paraelectric Sn<sub>2</sub>P<sub>2</sub>S<sub>6</sub>, electron carriers | HSE06+SOC | Seebeck coefficient at 900 K (doping 1e+18 per cm³) -626 μV/K | Seebeck coefficient at 900 K (doping 1e+19 per cm³) -427 μV/K | Seebeck coefficient at 900 K (doping 1e+20 per cm³) -232 μV/K | Seebeck coefficient at 900 K (doping 1e+21 per cm³) -74 μV/K
Bi2Ge2Se5 in P-3m1 | HSE06+SOC | undoped carriers of each sign (300 K) 1.9e+15 per cm³ | undoped carriers of each sign (600 K) 5.2e+17 per cm³ | undoped carriers of each sign (900 K) 5.3e+18 per cm³
monoclinic MnSnP<sub>2</sub>O<sub>8</sub> in P2<sub>1</sub>/m, no. 11 | r2SCAN+U | rms displacement along one axis at 0 K (Mn) 0.045 Å | rms displacement along one axis at 0 K (Sn) 0.032 Å | rms displacement along one axis at 0 K (P) 0.041 Å | rms displacement along one axis at 0 K (O) 0.058 Å
tetragonal CdBaSbF in P4/nmm, no. 129 | r2SCAN+rVV10 | energy above hull 0.0 meV/atom | cohesive energy 3.86 eV/atom | density 6.36 g/cm³ | formation energy with spin-orbit coupling -2.047 eV/atom
Au3P11 in Cm | r2SCAN meta-GGA | strongest Raman line 292 cm-1 | strongest Raman line percent of area 11 | strongest Raman line efficiency 6000 ×10⁻⁹ per cm per sr | total Raman efficiency 53000 ×10⁻⁹ per cm per sr | mean electronic permittivity 13.93
CaPtIrO6 in P-31c | r2SCAN meta-GGA | magnetic moment 0.00 μB per atom
LuInO3 in P63cm, at 600 K | r2SCAN meta-GGA | lattice thermal conductivity (a) 4.3 W/(m K) | lattice thermal conductivity (b) 4.3 W/(m K) | lattice thermal conductivity (c) 5.2 W/(m K)
hexagonal BiCuYb in P6<sub>3</sub>mc, no. 186 | r2SCAN meta-GGA | mean phonon frequency (Yb) 80 cm-1 | mean phonon frequency (Cu) 108 cm-1 | mean phonon frequency (Bi) 87 cm-1
triclinic CoCuP<sub>2</sub>O<sub>7</sub> in P1, no. 1 | r2SCAN+U (remark: without LO-TO splitting) | highest zone-center phonon 1140 cm⁻¹
triclinic MnZn<sub>2</sub>SbO<sub>6</sub> in P1, no. 1 | r2SCAN+U and HSE06 (remark: signs depend on the cell's orientation) | piezoelectric stress coefficient (e31) 0.58 C/m² | piezoelectric stress coefficient (e32) 0.32 C/m² | piezoelectric stress coefficient (e33) -0.55 C/m² | piezoelectric stress coefficient (e34) -0.31 C/m² | piezoelectric stress coefficient (e35) 0.04 C/m² | piezoelectric stress coefficient (e36) -0.05 C/m²
orthorhombic Al<sub>5</sub>Ni<sub>2</sub>La in Immm, no. 71 | r2SCAN meta-GGA | mean phonon frequency (La) 100 cm-1 | mean phonon frequency (Ni) 195 cm-1 | mean phonon frequency (Al) 266 cm-1
orthorhombic MnS<sub>2</sub>O<sub>4</sub>As<sub>2</sub>F<sub>12</sub> in Fdd2, no. 43 | r2SCAN+U | highest phonon frequency 1347 cm-1 | mean phonon frequency 353 cm-1 | Debye temperature of the mean phonon frequency 677 K | widest phonon gap 388 cm-1 | zero point energy 65.6 meV/atom | isochoric specific heat at 298 K 0.716 J/(g K)